{"compound": "dihafnium silicide", "system": "(10-10) slab, thickness ≈ 12 Å, Zr substituted for the outermost Hf", "method": "HSE06", "workfunction [eV]": 3.71}
{"compound": "MnRh6Al5", "space_group": "No. 65", "system": "(010)-oriented surface, 18.9 Å thick film", "method": "PBEsol", "workfunction [eV]": 4.96}
{"compound": "TaMoSi2C4", "space_group": "P3m1", "system": "(11-20) surface, 7.8 Å film", "method": "PBEsol", "workfunction [eV]": 4.56}
{"compound": "YScAu2Ga2", "space_group": "No. 164", "system": "(11-20)-oriented surface, 6.6 Å thick film", "method": "optB88-vdW", "workfunction [eV]": 4.49}
{"compound": "VPtGa", "space_group": "I4mm", "system": "(100) surface, 9.7 Å film", "method": "LDA", "workfunction [eV]": 4.64}
{"compound": "La4Pd2Sn5", "space_group": "C2/m", "system": "(110) surface, 12.9 Å film", "method": "vdW-DF-C09", "workfunction [eV]": 3.58}
{"compound": "Ni2CuAl4", "space_group": "R3m", "system": "(11-20) surface, 4.1 Å film", "method": "HSE06", "workfunction [eV]": 4.33}
{"compound": "Zr8Sn", "space_group": "I4/mmm", "system": "(110) surface, 6.8 Å film", "method": "HISS", "workfunction [eV]": 3.78}
{"compound": "HfVGa", "system": "(100) film, about 9 Å thick (on the ordered crystal's own axes), with Al for the outermost Ga", "method": "r²SCAN", "workfunction [eV]": 4.06}
{"compound": "Fe2Pd8Sb", "space_group": "No. 12", "system": "(100)-oriented surface, 6.7 Å thick film", "method": "r²SCAN", "workfunction [eV]": 4.43}
{"compound": "SrCa2MgAu4", "space_group": "R-3m", "system": "(10-10) surface, 7.2 Å film", "method": "HSE06", "workfunction [eV]": 2.64}
{"compound": "PtAuCuIn", "space_group": "No. 119", "system": "(100)-oriented surface, 9.9 Å thick film", "method": "r2SCAN+SOC", "workfunction [eV]": 4.42}
{"compound": "Zr4PtGa", "space_group": "No. 97", "system": "(100)-oriented surface, 10.0 Å thick film", "method": "PBEsol", "workfunction [eV]": 3.37}
{"compound": "NbWSnS6", "system": "Se atom occupying a S lattice site (next to 2 Nb and 1 W) in a sheet, sublattice concentration 1/30", "method": "mBEEF", "workfunction [eV]": 6.08}
{"compound": "Ge11C", "space_group": "No. 5", "system": "(100)-oriented surface, 8.1 Å thick film", "method": "WC", "workfunction [eV]": 4.51}
{"compound": "Ti2SbTe2", "space_group": "No. 166", "system": "nanosheet, 2 layers thick", "method": "r2SCAN+SOC", "workfunction [eV]": 4.79}
{"compound": "TiWNi2Si2", "space_group": "No. 11", "system": "(100)-oriented surface, 12.1 Å thick film", "method": "HSE06", "workfunction [eV]": 2.79}
{"compound": "Rh3In", "space_group": "Pmmn", "system": "(100) surface, 6.8 Å film", "method": "r²SCAN", "workfunction [eV]": 4.66}
{"compound": "tin", "space_group": "No. 205", "system": "(110)-oriented surface, 4.2 Å thick film", "experiment": "Sn (γ): work function = 4.38 eV (outgassed surface, photoelectric threshold)", "method": "LDA", "remark": "doubtful: the cells may differ in a second way, such as a distortion that only some of them made, so their differences needn't come from the stated change", "workfunction [eV]": 4.63}
{"compound": "NbMo6", "space_group": "No. 166", "system": "(0001)-oriented surface, 12.7 Å thick film", "method": "SCAN+rVV10", "workfunction [eV]": 4.12}
{"compound": "CaIrSn", "space_group": "No. 129", "system": "(100)-oriented surface, 4.4 Å thick film", "method": "LDA", "workfunction [eV]": 3.18}
{"compound": "Pt2Ni3Al5", "space_group": "No. 123", "system": "(110)-oriented surface, 6.3 Å thick film", "method": "optPBE-vdW", "workfunction [eV]": 4.89}
{"compound": "TaRh2Al", "space_group": "No. 139", "system": "(100)-oriented surface, 6.1 Å thick film", "method": "PBEsol", "workfunction [eV]": 4.66}
{"compound": "Ag4Sn2Se5", "space_group": "No. 166", "system": "(10-11)-oriented surface, 3.6 Å thick film", "method": "HSE06", "workfunction [eV]": 5.72}